Calculations on the (11-20) facet of SnAuNiSb (P3m1, no. 156) (8.2 Å film) with optB86b-vdW yield a mean density of states in a window of roughly ±0.2 eV centred on E_F of 0.619 states/eV per atom.

Calculations on the (10-10) facet of Bi2AgPt (P-3m1, no. 164) (7.7 Å film) with HSE06 yield a mean density of states in a window of roughly ±0.2 eV centred on E_F of 0.311 states/eV per atom.

Calculations on the (100) surface of Y5InSe4 (I4/m) (9.2 Å film) with PBEsol yield a mean density of states in a window of roughly ±0.2 eV centred on E_F of 0.436 states/eV per atom.

With r²SCAN, we obtain for YSc2Sb3 (I4/mmm) a mean density of states in a window of roughly ±0.2 eV centred on E_F of 0.130 states/eV per atom.

Calculations on the (100) facet of Mg4Sr (I4/m, no. 87) (10.8 Å film) with PBEsol (remark: doubtful: the cells may differ in a second way, such as a distortion that only some of them made, so their differences needn't come from the stated change) yield a mean density of states in a window of roughly ±0.2 eV centred on E_F of 0.647 states/eV per atom.

With LDA, we obtain for the (010) surface of Ti2Mo2CN (Imm2) (6.3 Å film) a mean density of states in a window of roughly ±0.2 eV centred on E_F of 0.960 states/eV per atom.

With PBEsol, we obtain for the (0001) facet of elemental tantalum (P6_3/mmc, no. 194) (5.0 Å film) a mean density of states in a window of roughly ±0.2 eV centred on E_F of 1.746 states/eV per atom.

With optB88-vdW, we obtain for Ir2HfSc2 (P-3m1, no. 164) a mean density of states in a window of roughly ±0.2 eV centred on E_F of 0.585 states/eV per atom.